Calculated properties

Task: estimate the DFT (r2SCAN) result for ordered CoGe₁.₅Si₀.₅ (Aem2, orthorhombic).
Answer: average volume per atom 13.6 Å^3/atom

Q: What does hybrid DFT (HSE06) give for RbKCsP (P6₃mc, hexagonal)?
A: The average volume per atom is 41.7 Å^3/atom.